Computed values

Formula  Symmetry  System  Theory  Result
Ag2SnSbSe4  P2/m  on the lattice of Ag2SnSbTe4  rMS-RPBEl  electronic density of states near the Fermi level (within about 0.2 eV) 0.291 states/eV per atom
cubic Laves phase EuRh₂  -  -  DFT-PBEsol  electronic density of states near the Fermi level (within about 0.2 eV) 2.594 states/eV per atom; spin polarisation near the Fermi level 76.36 %; maximum spin magnetic moment on a single atom 6.634 μ_B
BaSrMg₂Si₂  P4mm  -  DFT (LDA)  electronic density of states near the Fermi level (within about 0.2 eV) 0.100 states/eV per atom
HgTe  P6₃/mmc  -  DFT-PBEsol  electronic density of states near the Fermi level (within about 0.2 eV) 0.523 states/eV per atom; mean Fermi velocity ⟨vF⟩ 3.354 10⁵ m/s
SrCaNi₂Al₆  Amm2  on the lattice of SrCaPt2Al6  DFT (r2SCAN)  electronic density of states near the Fermi level (within about 0.2 eV) 0.495 states/eV per atom
ScAgNiGa  P6₃mc  -  hybrid DFT (HSE06)  electronic density of states near the Fermi level (within about 0.2 eV) 0.362 states/eV per atom
A15 V3Si  Pm-3n  +1.5% uniaxial strain along [111]  vdW-DF2  electronic density of states near the Fermi level (within about 0.2 eV) 1.611 states/eV per atom; E(ε) − E(0) 1.009 meV/atom; uniaxial stress (tension positive) 2.031 GPa
TiMo7  Cmmm  -  AM05  electronic density of states near the Fermi level (within about 0.2 eV) 0.713 states/eV per atom
ZrW₂SeS₅  Cm  -  r2SCAN+rVV10  electronic density of states near the Fermi level (within about 0.2 eV) 0.580 states/eV per atom
ScTi₄In₅  P4/mmm  -  DFT (r2SCAN)  electronic density of states near the Fermi level (within about 0.2 eV) 0.673 states/eV per atom; spin polarisation near the Fermi level -25.91 %; maximum spin magnetic moment on a single atom 0.389 μ_B
URhP₂  P4/nmm  -  hybrid DFT (HSE06)  electronic density of states near the Fermi level (within about 0.2 eV) 0.640 states/eV per atom
Zr₃MoC₄  I4/mmm  -  DFT (LDA)  electronic density of states near the Fermi level (within about 0.2 eV) 0.354 states/eV per atom
InCrFBrCl  Pmm2  spins alternating (001) planes  DFT (r2SCAN)  electronic density of states near the Fermi level (within about 0.2 eV) 0.094 states/eV per atom; maximum spin magnetic moment on a single atom 3.729 μ_B; energy difference ΔE relative to the ferromagnetically initialised solution 40.88 meV per Cr atom
ZrTiIr6  Fm-3m  +1.6% uniaxial strain along [001]  hybrid DFT (HSE06)  electronic density of states near the Fermi level (within about 0.2 eV) 0.499 states/eV per atom
LaAuAl  P6̄m2  -  MS-PBEl  electronic density of states near the Fermi level (within about 0.2 eV) 0.934 states/eV per atom; mean Fermi velocity ⟨vF⟩ 3.426 10⁵ m/s
Mg₃Pd₄Ga₂  P3̄m1  -2.4% biaxial strain in the (0001) plane  HSE12  electronic density of states near the Fermi level (within about 0.2 eV) 0.280 states/eV per atom; direction-averaged in-plane stress σip (positive for tension) -6.502 GPa